DFT results

Si$_2$CGe (#186), neutral vacant silicon site (3-fold site), 32-atom supercell, referenced to the pure elements | DFT-LDA | ΔE$_f$: -0.42 eV
Ta2CrSi6 (C222), (001) surface, 6.5 Å film | MACE-MPA-0 (machine-learned potential) | surface energy γ: 1.93 J/m²
ordered Mg$_{0.25}$Cd$_{0.75}$O (#221) | PBE+D3 | calculated band gap: 0.00 eV
brookite TiO2 (Pbca), (010) surface, 13.8 Å film | DFT (PBEsol) | E$_{vac}$ − E$_{CBM}$: 5.48 eV; vs experiment: TiO2 (phase not stated): electron affinity 4.1 eV (from conduction band minimum versus vacuum)
WPdSi (Fmm2) | TPSS | density of states within about 0.4 eV of the Fermi energy: 0.828 states/eV per atom
ordered W$_{0.25}$Mo$_{0.75}$O$_3$ (#38), atomically thin sheet, 2 layers thick | HSE06 hybrid DFT | calculated direct gap E$_g$,dir: 1.591 eV
BiScSn$_2$Sb$_2$Te$_8$, atomically thin sheet | DFT (PBEsol) | E$_f$: -0.35 eV atom⁻¹
V$_3$Nb$_2$TaN$_6$ (#174) | DFT (PBE) | density of states within about 0.4 eV of the Fermi energy: 0.233 states/eV per atom